{"formula": "electron-impact ion-pair formation from gas-phase TaF5(CO) giving TaF4(CO)⁺ and F⁻", "xc": "r2SCAN-D4//ωB97X-D3(BJ)", "remark": "not checked against measurements", "thermochemical threshold Eth(0 K) [eV]": 9.94}
{"formula": "wurtzite AlN", "case": "lithium interstitial (Li_i), charge +1, no free-carrier scattering, 1e20 defects/cm³", "xc": "HSE06 (partly with r2SCAN force constants) + T-matrix and Boltzmann transport", "remark": "the same calculation in r2SCAN missed its lab check on dopants that give free carriers; the defect's scattering is probably a little low", "average inverse phonon lifetime due to defects at 2 THz [ns⁻¹]": 0.10, "average inverse phonon lifetime due to defects at 3 THz [ns⁻¹]": 0.55, "average inverse phonon lifetime due to defects at 4 THz [ns⁻¹]": 1.8, "average inverse phonon lifetime due to defects at 6 THz [ns⁻¹]": 13, "average inverse phonon lifetime due to defects at 8 THz [ns⁻¹]": 75, "average inverse phonon lifetime due to defects at 12 THz [ns⁻¹]": 87}
{"formula": "F_O in amorphous In-Ga oxide (In:Ga = 1:2)", "case": "at an O site originally bonded to Ga at 1.81 Å, Ga at 1.86 Å, In at 2.06 Å", "xc": "r²SCAN", "remark": "a learned potential made the glass; not checked against measurements; one site in one model; the ion has left its site, so it's more like an interstitial near a neutral vacancy", "transition level (+1/-1) below Ec [eV]": -0.54}
{"formula": "HCN adsorbed on Mo/Si-terminated tetragonal MoSi2(110)", "xc": "rev-vdW-DF2", "change in zero-point energy upon adsorption [eV]": 0.09, "q_Bader(ads) [e]": -1.85, "change in work function due to adsorption of one adsorbate per 1.25 nm² [eV]": 0.09, "upper end of the adsorbate's harmonic vibrational spectrum [1/cm]": 2975}
{"formula": "H-doped ZnO (P63mc, 6.25% of O sites substituted, 2.6×10²¹ cm⁻³)", "case": "periodic array of neutral dopants, at the undoped r2SCAN lattice, site symmetry 3m, no spin-orbit coupling", "xc": "TASK on r2SCAN geometries", "remark": "the same calculation in HSE06 missed its lab check; another form is close in energy, and other methods may prefer it; the mass is rough, as the band is strongly mixed", "electron optical mass [m_0]": 1.19, "unscreened Drude plasma energy [eV]": 1.75}
{"formula": "zinc-blende GaP", "sg": "F-43m", "case": "phosphorus self-interstitial (P_i), charge -1, atom: P with 1 P at 2.12 Å and 2 Ga at 2.25 to 2.29 Å, part of the defect", "xc": "r²SCAN", "net Bader charge on P in the ground state [e]": -0.59, "P Bader charge variation ΔQ with respect to the perfect lattice [e]": 0.21}
{"formula": "H-covered 4H-SiC(11-20)", "case": "neutral N atom on C's site, 1.07 nm² cell", "xc": "r2SCAN+rVV10", "Bader charge of the N atom (in the top atomic layer) [e]": -2.03, "Bader charge of the N atom (in the third atomic layer) [e]": -2.39, "Bader charge of the N atom (in the fourth atomic layer) [e]": -2.39, "Bader charge of the N atom (in the fifth atomic layer) [e]": -2.39, "Bader charge of the N atom (in the top atomic layer, without that site's H) [e]": -2.39}
{"formula": "the aqueous cleavage of the Si-N bond of Si(OH)3-NH2 (a cluster model of silicon nitride) by H3PO4", "case": "2 further explicit waters, etchant at 1 mol/L, associative path", "xc": "ωB97M-V/SMD//B3LYP-D4", "remark": "this method missed its lab check; ωB97M-V's Si-N barriers are far below those from measured etch rates", "Gibbs free energy barrier at 25 °C (largest rise from the reactants or any preceding minimum) [kJ/mol]": 29.2, "log10 of the reaction rate per bond in 1/s from the Eyring equation at 25 °C with 1 M etchant": 7.7}
{"formula": "substrate-free Hf0.5Zr0.5O2 film with a thickness of 5 cation layers, cut parallel to the (101) plane of the polar Pca21 crystal", "case": "polar axis c, Hf and Zr in alternate planes, bare", "xc": "r2SCAN+rVV10", "remark": "not checked against measurements; includes the effect of the field from its faces' net charge; it may have no barrier to the lower form; only metastable", "slab energy in excess of the bulk crystal divided by the total area of both surfaces [J m⁻²]": 2.115, "excess energy over the monoclinic bulk crystal (space group P21/c) [meV per cation]": 1010.1, "energy relative to the most stable structure found for this film [meV per cation]": 25}
{"formula": "reaction iPr-amd* → CH3CH(CH3)NCCH3* + CH3CH(CH3)N* on Si-terminated CoSi2(111)", "case": "iPr-amd: N,N'-diisopropylacetamidinate", "xc": "optB88-vdW//rev-vdW-DF2", "remark": "not checked against measurements", "reaction energy with each species adsorbed separately [eV]": -0.04}
{"formula": "Cp adsorbed on Si-terminated NbSi2(10-12)", "xc": "optB88-vdW//rev-vdW-DF2", "remark": "the same calculation in rev-vdW-DF2 missed its lab check", "E_form using CH4 gas and H2 gas as references [eV]": 5.09}
{"formula": "one Cr atom on free-standing pristine monolayer GaSe", "xc": "rev-vdW-DF2 on r2SCAN+rVV10 geometries", "remark": "not checked against measurements", "energy barrier for passing through the monolayer from its lowest-energy site [eV]": 0.98}
{"formula": "yttrium and gallium co-doped monoclinic ZrO2 (P21/c) on 3.12% and 3.12% of cation sites respectively, with 1.56% of O sites vacant for charge compensation", "case": "stress-free, one quasi-random Zr30YGaO63 cell", "xc": "r2SCAN+rVV10", "effective coordination number of Y": 6.8, "mean bond length at Y sites [Å]": 2.256, "effective coordination number of Zr": 6.6, "mean bond length at Zr sites [Å]": 2.139, "effective coordination number of Ga": 4.5, "mean bond length at Ga sites [Å]": 1.954}
{"formula": "isomerization of the cyclic adsorbate cyclo[C(CC)CCCHCHCH]* to ring-opened CCHCHCHC(C)CC* on Mo(321)", "xc": "RPBE//rev-vdW-DF2", "forward barrier Ea,fwd, referenced to the adsorbed reactant [eV]": 0.88}
{"formula": "Ba-doped tetragonal (P42/nmc) ZrO2 with Ba on 3.12% of cation sites and compensating vacancies on 1.56% of O sites", "case": "clamped to the polar phase's (111) plane at -1% biaxial strain, in its own lowest orientation, one quasi-random Zr31BaO63 cell", "xc": "LDA", "remark": "the same calculation in r2SCAN+rVV10 missed its lab check", "relative energy (polar Pca2_1 film = 0) [meV per formula unit]": 3.0}
{"formula": "gas-phase reaction Ti(CH3CH(CH3)O)4 → Ti(CH3CH(CH2)O)(CH3CH(CH3)O)2 + CH3CH(CH3)OH", "xc": "PBE0-D3(BJ)", "remark": "not checked against measurements", "reaction enthalpy at 298 K [kJ/mol]": 218.8, "entropy of reaction at 298 K and 1 bar [J/(mol K)]": 182}
{"formula": "asymmetric 70° (-1 -4 5 14)/(3 -2 -1 0) grain boundary in hcp Zn", "xc": "r²SCAN", "remark": "a lower structure may exist; may depend on the cell's size", "largest interstitial void radius (void center to nearest nucleus) [Å]": 2.22}
{"formula": "gas-phase reaction TaH5 → TaH4 + H", "xc": "a collision-limit estimate on ωB97M(2)//PBE0-D3(BJ)", "remark": "not checked against measurements", "maximum possible log10 k∞ at 200 °C, k∞ in s⁻¹": -13.0, "maximum possible log10 k∞ at 300 °C, k∞ in s⁻¹": -7.9, "maximum possible log10 k∞ at 400 °C, k∞ in s⁻¹": -4.3}
{"formula": "step in which adsorbed Sc(CH3)I2 and adsorbed H react to give adsorbed ScI2 and adsorbed CH4 on Al/Sc-terminated Al3Sc(111)", "xc": "r2SCAN+rVV10//rev-vdW-DF2", "remark": "this method puts whole depositions too far uphill", "reaction energy with each species adsorbed separately [eV]": 0.18}
{"formula": "gas-phase reaction BMe2(CF3) → BMe2 + CF3", "xc": "PBE0-D3(BJ)", "remark": "not checked against measurements", "reaction enthalpy for bond cleavage at 298 K [kJ/mol]": 419.8, "entropy of reaction at 298 K and 1 bar [J/(mol K)]": 171}
{"formula": "isolated neutral Cs–Cs diatomic system", "case": "lowest electronic state found, relative to the separate atoms", "xc": "scalar-relativistic PBE0", "remark": "not checked against measurements", "interatomic potential at 3.75 Å [eV]": -0.108, "interatomic potential at 4 Å [eV]": -0.257}
{"formula": "clean Si(001)-(2×1) surface with a nearby As atom in the nearest equivalent top site without a bond to the reaction site", "case": "reaction Si2H6(g) → Si2H5* + H* (dissociative adsorption) at the two atoms of one dimer (bare Si and bare Si), 2.36 nm² cell", "xc": "transition-state theory on HSE06-D3(BJ)//r2SCAN+rVV10", "remark": "r2SCAN+rVV10 missed its lab check on barriers", "lg(k/s⁻¹), adsorbed state → TS, at 1000 °C": 10.8}
{"formula": "c-In2O3", "case": "boron interstitial (B_i)", "xc": "r2SCAN with HSE06 band edges + a hydrogenic model with r2SCAN's band mass", "remark": "a lower state may be missing; the host's gap may be too narrow", "double donor level (+2/+1) above Ev [eV]": 2.50, "double donor level (+2/+1) below Ec [eV]": 0.10, "donor level (+1/0) above Ev [eV]": 2.58, "donor level (+1/0) below Ec [eV]": 0.03}
{"formula": "B at the coincidence interface of Mo(110) with β-Si3N4(0001)", "case": "one solute atom per 1.05 nm², matched at 15:2 surface cells, rotated by 19.5°, Si3N4 strained by 3.6% and 1.5%", "xc": "GGA-PBEsol", "remark": "not checked against measurements; an idealized interface, with no sites tried inside the Si3N4", "E_seg at the most stable segregation site, relative to an interstitial site in bulk Mo (negative if bound) [eV]": -1.47}
{"formula": "bare Ru(0001)", "case": "reaction Hf(OtBu)4 → C16H35HfO4* + H* (by C-H scission; Hf(OtBu)4 = tetrakis(tert-butoxo)hafnium) at a full inhibitor layer of (dimethylamino)trimethylsilane (bound by SiMe3(NMe2) → SiC5H14N* + ½ H2; 1.9 per nm²), 1.57 nm² cell, gas at 10 Pa", "xc": "transition-state theory on r2SCAN+rVV10", "remark": "not checked against measurements; an unconfirmed saddle; the inhibitors move aside, over an unknown barrier; with estimated vibrations", "Arrhenius activation energy Ea with the adsorbed state as initial state, T = 250 °C [eV]": 0.70, "log₁₀ of the Arrhenius prefactor for the surface reaction starting from the adsorbed state, in s⁻¹, at 250 °C": 11.4, "log10 of the forward rate constant from the adsorbed state (s⁻¹) at 250 °C": 4.6, "log10 of the backward rate constant (s⁻¹) at 250 °C": 3.4, "log10 of the probability of reaction per gas-surface collision at 250 °C": -12.8}
{"formula": "AlP", "sg": "F-43m", "case": "90° Lomer dislocation, Burgers vector 1/2⟨110⟩, line along ⟨110⟩, glide plane (001), core structure: 5/7 ring, dipole array with cores 19 Å apart", "xc": "dielectric-dependent r2SCAN hybrid on r2SCAN geometries", "remark": "not checked against measurements; the crystal between the cell's cores is strongly sheared", "E_core + Eel per unit length, mean of Al and P cores [eV/Å]": 1.280}
{"formula": "PH3(ads) on clean Co(0001)", "case": "coverage 1.19 per nm², intact", "xc": "r2SCAN+rVV10", "remark": "this method missed its lab check; at best metastable, as a reacted form is lower in r2SCAN+rVV10", "ΔE_ads (negative means binding) [eV]": -1.60}
{"formula": "LaAlO3 (amorphous)", "case": "reaction La-O + NH3 → La-NH2 + H-O of one molecule with one La-O bond, at one 2.59 Å bond picked as typical, with the attacked La bonded to 7 O, and the leaving O to 1 Al and 3 La at angles of 92°, 99° and 102° to the bond", "xc": "rev-vdW-DF2 on r2SCAN+rVV10 geometries", "remark": "not checked against measurements; a learned potential made the glass; other bonds change too; the search is unsure in glasses with a metal", "pre-reactive complex energy relative to the separated reactants (free molecule and empty glass) [eV]": 0.41}
{"formula": "AlMe3 adsorbed on α-cristobalite SiO2(101) with 4.9 Si-H per nm²", "case": "coverage 0.61 per nm², intact", "xc": "RPA+rSE@PBEsol//r2SCAN+rVV10", "remark": "not checked against measurements; counts from the monomer, though the vapour can be largely dimers", "ΔE_ads (negative means binding) [eV]": -0.56}
{"formula": "amorphous mixed oxide of indium, gallium and zinc in the atomic proportions 2:1:3", "case": "In atom (bonded to 6 O at 2.10 to 2.30 Å), defect-free, quenched sample 1", "xc": "LAK on r2SCAN geometries", "remark": "such values missed their lab check, which had only other elements; a learned potential made the glass", "¹¹⁵In C_Q [MHz]": -216}
{"formula": "electron-impact ion-pair formation from gas-phase SO2F giving SOF⁺ and O⁻", "xc": "PBE0-D3(BJ)//ωB97X-D3(BJ)", "remark": "not checked against measurements", "thermochemical threshold Eth(0 K) [eV]": 12.28}
{"formula": "amorphous ternary oxide containing indium and gallium in a mole ratio of 1 to 1", "case": "O atom (bonded to 3 In; 3.00 Å from the defect) at interstitial H (charge +1; as a hydroxyl; nearest metals In at 2.6 Å, In at 2.7 Å, Ga at 2.8 Å, In at 2.8 Å and Ga at 2.9 Å)", "xc": "r²SCAN", "remark": "not checked against measurements; a learned potential made the glass; without the cell's charged background, about 0.2 eV higher per unit of positive charge; with the core hole its sign may differ", "initial-state O 1s binding energy relative to the average for oxygen in the defect-free film [eV]": -0.16, "initial-state O 1s core-level binding energy shift relative to the same atom in the defect-free structure [eV]": 0.10}